Computed values

Crystal; Space group; System; Functional; Remark; Result
Ag₂Cu₂Ni; #8; -; DFT-r2SCAN; -; "mean density of states in a window of roughly ±0.4 eV centred on E_F 0.506 states/eV per atom; maximum phonon frequency at Γ (simulation cell) 212.4 cm^-1; mixing enthalpy with respect to I4/m NiCu₄ and I4/m NiAg₄ 88.55 meV atom⁻¹"
Ba2Ag8ZnHg; P-6m2; -; DFT-HSE06; -; mean density of states in a window of roughly ±0.4 eV centred on E_F 0.338 states/eV per atom
Ti7VC4; R3m; -; TM; -; mean density of states in a window of roughly ±0.4 eV centred on E_F 0.621 states/eV per atom
TaGa; P21/m; -; DFT-r2SCAN; -; "mean density of states in a window of roughly ±0.4 eV centred on E_F 0.245 states/eV per atom; maximum phonon frequency at Γ (simulation cell) 302.2 cm^-1"
Mo2RuAl9; P312; -; DFT-r2SCAN; -; mean density of states in a window of roughly ±0.4 eV centred on E_F 0.369 states/eV per atom
AgCuSb; #216; -; WC; -; mean density of states in a window of roughly ±0.4 eV centred on E_F 0.372 states/eV per atom
MoN₂Ta; #150; -; DFT-PBEsol; -; "mean density of states in a window of roughly ±0.4 eV centred on E_F 0.527 states/eV per atom; Hill shear modulus 107.9 GPa; Young's modulus (Voigt–Reuss–Hill average) 291.5 GPa; stiffness matrix element C11 437.0 GPa; stiffness matrix element C12 301.1 GPa; stiffness matrix element C13 210.7 GPa"
Hf₂ScZr₂; #12; -; DFT-r2SCAN; -; "mean density of states in a window of roughly ±0.4 eV centred on E_F 1.349 states/eV per atom; maximum phonon frequency at Γ (simulation cell) 199.8 cm^-1; mixing enthalpy with respect to I4/m ScZr₄ and I4/m ScHf₄ 0.367 meV atom⁻¹"
MoSSe; #62; -; MS1; -; mean density of states in a window of roughly ±0.4 eV centred on E_F 0.372 states/eV per atom
Ca4Co; Pm-3m; -; DFT-r2SCAN; -; mean density of states in a window of roughly ±0.4 eV centred on E_F 0.782 states/eV per atom
orthorhombic iridium monosilicide; -; -; HSEsol; -; mean density of states in a window of roughly ±0.4 eV centred on E_F 0.279 states/eV per atom
TaVIr2O8; Immm; -0.5% biaxial strain in the (001) plane; r²SCAN+rVV10; -; "mean density of states in a window of roughly ±0.4 eV centred on E_F 0.303 states/eV per atom; spin polarization ratio near the Fermi energy 24.83 %; maximum local spin moment 1.048 μ_B"
PtAlGe; F-43m; -; DFT-PBEsol; doubtful; mean density of states in a window of roughly ±0.4 eV centred on E_F 0.316 states/eV per atom
A15 AlMo₃; #223; -; DFT-HSE06; -; mean density of states in a window of roughly ±0.4 eV centred on E_F 0.367 states/eV per atom
AlCo₄Ga₅Rh₂; #139; -; r²SCAN+rVV10; -; "mean density of states in a window of roughly ±0.4 eV centred on E_F 0.353 states/eV per atom; spin polarization ratio near the Fermi energy 24.08 %; maximum local spin moment 0.668 μ_B"
BiLu₂Te; #12; -; r²SCAN+D3(BJ)-ATM; -; mean density of states in a window of roughly ±0.4 eV centred on E_F 0.398 states/eV per atom
La₂Nb₃Ru₆Ta; #107; -; HSE03; -; mean density of states in a window of roughly ±0.4 eV centred on E_F 0.480 states/eV per atom
AlO₂Pd; #166; -; vdW-DF-cx; -; mean density of states in a window of roughly ±0.4 eV centred on E_F 0.174 states/eV per atom
Cu₄Pd₃Zn; #229; -; SOGGA; -; "mean density of states in a window of roughly ±0.4 eV centred on E_F 0.355 states/eV per atom; maximum phonon frequency at Γ (simulation cell) 262.1 cm^-1"
AlCuPd₂; #69; -; DFT-r2SCAN; -; mean density of states in a window of roughly ±0.4 eV centred on E_F 0.253 states/eV per atom
AlGaSe₄Y₆; #12; -; SCAN+rVV10; -; mean density of states in a window of roughly ±0.4 eV centred on E_F 0.241 states/eV per atom
Bi₂CaZn₂; #12; -; optB86b-vdW; -; mean density of states in a window of roughly ±0.4 eV centred on E_F 0.098 states/eV per atom
NiSn; P63/mmc; -; r²SCAN+rVV10; -; mean density of states in a window of roughly ±0.4 eV centred on E_F 0.483 states/eV per atom
chromium ditelluride; #205; -; TM; -; "mean density of states in a window of roughly ±0.4 eV centred on E_F 0.540 states/eV per atom; spin polarization ratio near the Fermi energy 6.75 %; maximum local spin moment 2.697 μ_B"